Computed values

HSE06 on r²SCAN+rVV10 geometries predicts that thulium-doped tetragonal Hf0.5Zr0.5O2 (space group P42/nmc) with Tm on 18.8% of its cation sites and compensating vacancies on 4.69% of its O sites (0 GPa, Hf13Zr13Tm6O61 quasirandom supercell, single configuration) (remark: not checked against measurements; nearer to cubic than to tetragonal; 4f levels left out) has a computed band gap (counting any defect levels) of 5.57 eV.

optB86b-vdW predicts that a PtSSe (S-Pt-Se from the bottom) on PtS2 bilayer in AbC AbC stacking (bottom-up stacking notation, uppercase anions, strained into a commensurate 1×1 cell) (remark: not checked against measurements) has a computed band gap of 0.61 eV.

HSE06 on r²SCAN+rVV10 geometries predicts that orthorhombic antipolar Hf0.5Zr0.5O2 (space group No. 61, Pbca) containing yttrium on 12.5% of its cation sites and charge-balancing oxygen vacancies on 3.12% of its O sites (ε_xx = ε_yy = +2% referred to the polar phase's (111) plane, this phase's own lowest-energy orientation, one SQS realization, Hf14Zr14Y4O62) (remark: not checked against measurements) has a computed band gap (counting any defect levels) of 5.37 eV.

r²SCAN+rVV10 gives perovskite SrZrO3 with 2 Sc substituting for Zr and 1 O vacancy per 8 formula units (lowest-energy configuration found, zero stress, space group Pm) (remark: not checked against measurements) a computed band gap of 3.45 eV.